Calculated properties

crystal, space group, system, method, Os Mössbauer isomer shift with respect to the ¹⁸⁹Ir source [mm/s]
Na3Ca2OsO6, C2/m, 189Os Mössbauer spectrum, DFT (r2SCAN), 0.07
bismuth osmium oxide (BiOs2O6), "C2/c, #15", 189Os Mössbauer parameters, DFT (r2SCAN), 0.36
PbOs(PO4)2, "C2/m, #12", 189Os Mössbauer parameters, DFT (r2SCAN), 1.30
barium osmium hydride (BaOsH9), "P63/mmc, #194", 189Os Mössbauer parameters, DFT (r2SCAN), -0.73